With HSE06 on r²SCAN geometries, we obtain for an O atom (bonded to 1 In and 2 Zn; 3.16 Å from the defect) at interstitial H (charge -1; as H on metal; nearest metals Zn at 1.7 Å, In at 2.2 Å, In at 2.2 Å, Ga at 2.9 Å and In at 3.3 Å) in a-InGaZnO₄ at a low density of 4.75 g/cm³ (remark: such values missed their lab check; a learned potential made the glass; usually not the lowest form at this charge; includes a lasting rearrangement of the glass) a ¹⁷O C_Q of 5.45 MHz.